Computed values

Calculations on cubic BeHg3S4 (space group P-43m, no. 215) (0.5 GPa) with DSH yield a calculated minimum direct band gap of 1.595 eV and an optical transition energy (median) of 5.667 eV.

Calculations on triclinic C16H11ClO (space group P1, no. 1) with LDA yield a calculated minimum direct band gap of 2.142 eV.

Calculations on orthorhombic C8H10 (space group Pbca, no. 61) (-4.5% (100) biaxial strain) with rVV10 yield a calculated minimum direct band gap of 5.364 eV.

With rVV10, we obtain for SrVMnP2 (space group I-4m2) (remark: doubtful) an atomic volume of 18 Å³ per atom.

With HSE06, we obtain for monoclinic PbSnSb2O8 (space group C2/m, no. 12) a calculated energy band gap of 2.5 eV.

Calculations on trigonal Sn3S5Te (space group P31m, no. 157) with vdW-DF-cx yield a formation enthalpy of -0.5 eV atom⁻¹.

Calculations on tetragonal Hf4WCN4 (space group I4mm, no. 107) with MACE-MPA-0 (machine-learned potential) yield a polycrystalline shear modulus in the Voigt-Reuss-Hill approximation of 140.1 GPa, an isotropic Young's modulus in the Voigt–Reuss–Hill (VRH) scheme of 364.3 GPa, an elastic stiffness c11 of 518.6 GPa, an elastic stiffness c12 of 222.1 GPa, an elastic stiffness c13 of 184.2 GPa and an elastic stiffness c33 of 513.5 GPa.

Calculations on Sc2BiSbS6 (space group Cm) with LDA yield an electron effective mass m* of 0.73 m₀.